DFT results

Within HSE06, the (1 0 0) surface of tetragonal CrCuSrAs2 (I-4m2) (8.0 Å film) is found to have a density of states N(E) averaged over approximately EF ± 0.2 eV of 0.190 states/eV per atom, a degree of spin polarisation around EF of 100 % and a maximum local spin moment of 3.520 Bohr magnetons.
Within HSE06, rhombohedral Zr6BI12 (R-3) is found to have a density of states N(E) averaged over approximately EF ± 0.4 eV of 0.149 states/eV per atom.
cubic BaSiF6 (Fm-3m) was studied in PET-MAD-S 1.6 (machine-learned potential) (remark: without LO-TO splitting), where its highest phonon wavenumber at q = 0 (without LO–TO splitting) equals 706 1/cm.
A neutral missing N atom (VN) (next to 2 Sc and 4 Y) in monoclinic InSc3Y2N6 (P2/m) (24-atom cell, from the pure elements) was studied in r²SCAN, where its formation energy E_f equals 4.29 eV.
Within r²SCAN, the (1 1 0) surface of orthorhombic Pt2YLa (Amm2) (10.2 Å film) is found to have a mean nearest-neighbor separation of 2.880 Å, a film thickness t from the outermost nuclear positions of 8.842 Å and a shortest interatomic contact of 2.797 Å.
Within GGA-PBEsol, a neutral Se-on-S antisite defect (SeS) (site 1 of 2) in monoclinic AgY4SeS2 (P2/m) (32-atom cell) is found to have a density of states N(E) averaged over approximately EF ± 0.4 eV of 0.519 states/eV per atom.
Cd incorporated on the Mg sublattice (CdMg) in cubic Mg4P6N12S (I-43m) (1 in 8) was studied in HISS, where its calculated maximum bandgap in the neighbourhood of the Fermi energy equals 6.582 eV and its calculated occupied-unoccupied gap equals 6.582 eV.
Within r²SCAN, a (001) film of Co2Ni (about 10 Å thick ({100} on the underlying cubic axes), with Fe for the outermost Co) is found to have a net magnetization of 1.60 μB/atom.